Calculated properties

| formula | symmetry | method | formation energy [eV/atom] |
|---|---|---|---|
| ThRuP | P63/mmc | DFT (PBEsol) | -1.1 |